Formula	Symmetry	Functional	Modulus of rigidity (G) [GPa]	Tensile modulus [GPa]	Transverse contraction ratio	ρ_calc [g/cm3]	Hydrostatic bulk modulus [GPa]	A_U	lab value
monoclinic BaMg3Ga2	#12	DFT-r2SCAN	24.3	60.3	0.24	3.78	39.3	0.79	-
LaY3Mg4	P4/mmm	DFT-r2SCAN	20.7	52.9	0.28	3.65	40.0	3.6	-
monoclinic ScZr3Mn8	#8	DFT-r2SCAN	72.2	164	0.13	6.29	74.2	0.07	-
monoclinic NiCu	#12	DFT-r2SCAN	68.5	184	0.34	9.30	191	0.41	Cu0.5Ni0.5 (alloy, Fm-3m): Young's modulus 200 GPa (film, homogeneous annealed foil, (111) texture, in-plane, microtensile test)